First-principles data

| Formula | Symmetry | Functional | Remark | Highest zone-center phonon frequency [cm⁻¹] |
|---|---|---|---|---|
| GaInTe3 | P6_3/mmc, hexagonal | PET-MAD-S 1.6+D3(BJ) (machine-learned potential) | without LO-TO splitting | 219 |
| Sn2CGe | P3m1 | LDA | without LO-TO splitting | 536 |
| TiNbNi3Al3 | R3m | PET-OMat-S (machine-learned potential) | without LO-TO splitting | 324 |
| Ta2As3P | Cm, monoclinic | GGA-PBEsol | without LO-TO splitting | 347 |